GaPO4 (I-4) | optB86b-vdW (remark: doubtful: it includes the strain energy of another functional's geometry) | ΔHf: -2.2 eV/atom; vs measured: GaPO4 (trigonal, P3121): formation enthalpy = -1413 kJ/mol
Rb3Cr3Se5S (Cm) | PBEsol | ΔHf: -0.8 eV/atom
Nb2Si3C5 (R3m) | rev-vdW-DF2 (remark: doubtful: it includes the strain energy of another functional's geometry) | ΔHf: 0.0 eV/atom
ZnSnTeO6 (P312) | SCAN+rVV10 | ΔHf: -1.5 eV/atom
HfWCS (P-6m2) | PET-MAD-S 1.6 (machine-learned potential) | ΔHf: -0.8 eV/atom
CdB2ZrS3O3 (P1) | HSE06 | ΔHf: -1.7 eV/atom
Li2ReCl6 (R-3) | PBEsol (remark: doubtful: it includes the strain energy of another functional's geometry) | ΔHf: -1.3 eV/atom
ScY2N3 (Immm) | PET-OMat-S (machine-learned potential) | ΔHf: -1.8 eV/atom
Ni6SnSb (P-6m2) | PBEsol | ΔHf: -0.2 eV/atom
Sc2LaNi (P4mm) | PET-OMat-S (machine-learned potential) | ΔHf: -0.1 eV/atom
Cd4SeTe3 (P3m1) | HSE06 | ΔHf: -0.6 eV/atom
Nb2Pd (P4/nmm) | HSE06 | ΔHf: -0.3 eV/atom
Hf3NbC2N2 (Cmmm) | LDA | ΔHf: -1.5 eV/atom
In4Al3N6As (R3m) | r2SCAN | ΔHf: -0.5 eV/atom
Sr3Zn3Bi2AsH3 (R3) | r2SCAN+SOC | ΔHf: -0.7 eV/atom
MgHfCuZn (F-43m) | SevenNet-l3i5 (machine-learned potential) | ΔHf: -0.1 eV/atom
GdGeO (C2/m) | SevenNet-l3i5 (machine-learned potential) | ΔHf: -2.2 eV/atom
V2CSe2 (R-3m) | RPA@r2SCAN | ΔHf: -0.7 eV/atom
CoAs (Pnma) | PBEsol | ΔHf: -0.4 eV/atom; vs measured: formation enthalpy = -40.6 kJ/mol (298.15 K)
Ca2SnI6 (C2/m) | optB86b-vdW (remark: doubtful: it includes the strain energy of another functional's geometry) | ΔHf: -1.6 eV/atom
MgTi2Au3 (P4/mmm) | SOGGA | ΔHf: -0.4 eV/atom
HgSiAsH (P3m1) | r2SCAN+rVV10 | ΔHf: 0.0 eV/atom
discandium carbide (Sc2C) (Pnnm) | MACE-MPA-0 (machine-learned potential) (remark: doubtful) | ΔHf: -0.4 eV/atom
BeHgGe2P4 (I-4) | MACE-MPA-0 (machine-learned potential) | ΔHf: -0.1 eV/atom